First-principles data

crystal & space group & theory & ΔE_f [eV per atom] \\
\hline
Ag3AsSSe3 & Cm & PBEsol & -0.04 \\